DFT results

| compound | space group | case | theory | surface energy [J/m²] |
|---|---|---|---|---|
| Pr3Cu4Si4 | Immm | (001) surface | DFT (r2SCAN) | 1.41 |
| PdTiF6 | R-3 | (2-1-16) surface | DFT (r2SCAN) | 0.58 |
| (001)-oriented TiGeTe6 surface | C2/m, #12 | - | r2SCAN+rVV10 | 0.25 |
| (101)-oriented LaInO surface | P4/nmm, #129 | - | DFT (r2SCAN) | 0.58 |
| (110)-oriented Cu2InAlS4 surface | I-4, #82 | - | DFT (r2SCAN) | 0.58 |
| (001)-oriented Sc3MgIn surface | Cmcm, #63 | - | DFT (r2SCAN) | 1.20 |
| (0001)-oriented Au2Al3 surface | P-3m1, #164 | - | DFT (r2SCAN) | 0.86 |
| (332)-oriented Th2In surface | I4/mcm, #140 | - | DFT (r2SCAN) | 1.14 |
| Ni3(PO4)(P2O7) | P21/c, #14 | (110)-oriented surface | DFT (r2SCAN) | 0.64 |
| (100)-oriented Nb3Sb2Te5 surface | I-43m, #217 | - | DFT (r2SCAN) | 1.06 |
| (114)-oriented Mg2ZrCu surface | I4/mmm, #139 | - | DFT (r2SCAN) | 1.43 |
| AgAsS2 | R-3 | (4-1-32) surface | r2SCAN+rVV10 | 0.44 |
| (101)-oriented olivine-type CaMnGeO4 surface | - | - | r2SCAN+U | 1.19 |
| (110)-oriented Pr2Rh2Cu surface | C2/c, #15 | - | DFT (r2SCAN) | 1.22 |
| Ga2Al4O9 | P-3c1 | (11-23) surface | DFT (r2SCAN) | 1.93 |
| (011)-oriented Hf3PtN surface | Cmcm, #63 | - | DFT (r2SCAN) | 2.17 |